Computed values

At the r²SCAN level, millerite (NiS) (R3m) shows a largest atomic moment of 0.57 μB, a magnetisation of 0.00 T, a size of the spin polarisation at Fermi level of 0.00 % and a lead of parallel spins over the best other order of -5 meV per magnetic atom. Experimentally, NiS (NiAs type, P63/mmc) has an ordered moment of 1.66 μB (for Ni, 4.2 K, neutron diffraction).